| formula | system | method | remark | core-level O 1s binding-energy shift (relative to the same atom without the defect) [eV] |
|---|---|---|---|---|
| SiO2 on the polar faces of 4H-SiC | O atom (bonded to 2 Si at 1.60 to 1.64 Å with an angle of 143°; 3.0 Å from the defect's centre; 1.7 Å into the amorphous SiO2 from the interface at the C face (000-1) of 4H-SiC) at interstitial H (charge +1; at the interface at the C face (000-1) of 4H-SiC) in a stack | HSE06 ΔSCF | atoms' shifts narrowly missed their lab check; one small model of the interface | 0.84 |